| Compound | Space group | Case | Theory | Remark | Surface energy per unit area [J/m2] |
|---|---|---|---|---|---|
| BaGaGeH | P3m1 | (11$\bar{2}$0)-oriented surface, 4.3 Å thick film | HSE06 | - | 0.70 |
| GaTaO4 | C2/m | (001) surface, 19.1 Å film | r2SCAN+rVV10 | doubtful: it includes the strain energy of another functional's geometry | 0.75 |
| Al$_{2}$Ca$_{3}$Si$_{2}$ | Immm | (010)-oriented surface, 4.5 Å thick film | LDA | doubtful: it includes the strain energy of another functional's geometry | 0.95 |
| Zr2WSi2 | P4/mbm | (100) surface, 10.0 Å film | r²SCAN | - | 2.66 |
| Ir$_{2}$NiSc$_{3}$ | P4/mmm | (101)-oriented surface, 12.0 Å thick film | vdW-DF-cx | - | 2.61 |
| Mo$_{8}$NbW$_{3}$ | Cmmm | (010)-oriented surface, 4.7 Å thick film | HSE06 | doubtful: it includes the strain energy of another functional's geometry | 4.12 |
| AsF$_{2}$OSbSr$_{2}$Ti$_{2}$ | I4mm | (100)-oriented surface, 6.1 Å thick film | GGA-PBEsol | - | 1.09 |
| AgAuBaMg$_{2}$ | I4mm | (100)-oriented surface, 8.9 Å thick film | PBEsol+D3(BJ) | doubtful: it includes the strain energy of another functional's geometry | 1.06 |
| IrRhAl2 | Fm-3m | (110) surface, 10.5 Å film | GGA-PBEsol | - | 2.08 |
| D019 Ti3In | P63/mmc | (10-10) surface, 10.1 Å film | HSE06 | doubtful: it includes the strain energy of another functional's geometry | 1.90 |
| Ga$_{6}$Sn | P4/nbm | (101)-oriented surface, 4.7 Å thick film | GGA-PBEsol | - | 0.55 |
| Sc2BiO | P4/nmm | (001) surface, 8.3 Å film | r2SCAN+rVV10 | - | 0.71 |
| fluorite-type PtSn$_{2}$ | - | (110)-oriented surface, 4.6 Å thick film | vdW-DF3-opt1 | doubtful: it includes the strain energy of another functional's geometry | 0.84 |
| Al$_{2}$Cs$_{2}$P$_{2}$S | C2/m | (010)-oriented surface, 9.9 Å thick film | SevenNet-l3i5 (machine-learned potential) | - | 0.33 |
| Cu$_{5}$Ge | Cmmm | (100)-oriented surface, 7.3 Å thick film | HSE06 | doubtful: it includes the strain energy of another functional's geometry | 1.26 |
| ClI$_{2}$Li$_{3}$ | Imm2 | (100)-oriented surface, 6.4 Å thick film | PET-OMat-S (machine-learned potential) | - | 0.13 |